Task: estimate the DD-r2SCANH with spin-orbit coupling result for sulvanite-type copper vanadium telluride.
Answer: computed energy band gap 1.12 eV

Q: What does HSE06 give for CuMgHgInTe4 (I-4)?
A: The computed energy band gap is 1.27 eV.

Task: estimate the HSE06 result for Bi₂CdGeS₆ (Pmn2₁).
Answer: computed energy band gap 2.62 eV

Q: What does DD-RSH-CAM with spin-orbit coupling give for actinium triiodide (P6₃/mmc)?
A: The computed energy band gap is 4.12 eV.

Q: What does DD-RSH-CAM with spin-orbit coupling give for CdAl2GeAs4 (I-4)?
A: The computed energy band gap is 1.08 eV.

Q: What does r2SCAN+rVV10 give for Cu₂I₃Rb (Pnma)?
A: The computed energy band gap is 2.66 eV.

Q: What does r²SCAN give for Au₃CTi₂ (P-3m1)?
A: The computed energy band gap is 0.00 eV.

Task: estimate the HSE06 result for CaGeAs (P21/c).
Answer: computed energy band gap 0.00 eV

Task: estimate the r2SCAN+rVV10 result for Zr4Ni4Sn3Sb (P-43m).
Answer: computed energy band gap 0.00 eV

Task: estimate the HSE06 result for Ga4AlN5 (I-4m2).
Answer: computed energy band gap 3.38 eV
Experiment gives Al0.2Ga0.8N (alloy, P63mc) an optical gap of 3.88 eV (film, n-type, on sapphire, from transmission cut-off near 320 nm, nominal composition, optical transmission).

Q: What does HSE06 give for Ag₂CdSSnTe₃ (Cm)?
A: The computed energy band gap is 0.66 eV.

Q: What does HSE06 give for AlAs₂Cs₂Li (Pmma)?
A: The computed energy band gap is 0.40 eV.

Task: estimate the HSE06 result for B₆CLi (Amm2).
Answer: computed energy band gap 2.04 eV

Task: estimate the r²SCAN result for La7O7(O3)(O2)3 (Cm).
Answer: computed energy band gap 0.13 eV

Q: What does r2SCAN+U give for Ca2FeTaO6 (P21/c)?
A: The computed energy band gap is 2.71 eV.

Task: estimate the r²SCAN result for Cu₆NaO₁₈Rh₉ (P31m).
Answer: computed energy band gap 0.00 eV

Task: estimate the HSE06 result for AsCd₂Cs₂I₃ (P-4m2).
Answer: computed energy band gap 2.13 eV

Q: What does HSE06+D3 give for ClHHgSe₃Zn₂ (P2₁/m)?
A: The computed energy band gap is 2.00 eV.

Q: What does r2SCANh give for O₆V₃Y (C2/m)?
A: The computed energy band gap is 1.81 eV.

Q: What does HSE06+D3 give for barium acetylide (R-3m)?
A: The computed energy band gap is 2.50 eV.

Task: estimate the HSE06 result for MgNd₂NiO₆ (P2₁/c) (remark: 4f levels left out).
Answer: computed energy band gap 2.90 eV

Task: estimate the r²SCAN result for AlMgPd (Pnma).
Answer: computed energy band gap 0.00 eV

Task: estimate the DD-RSH-CAM with spin-orbit coupling result for hexagonal gallium sesquisulfide (P6₁).
Answer: computed energy band gap 3.51 eV
Experimentally, Ga2S3 (Cc) has a band gap of 2.8 eV.

Task: estimate the r²SCAN result for LiN₄PSiZn (I-4).
Answer: computed energy band gap 3.98 eV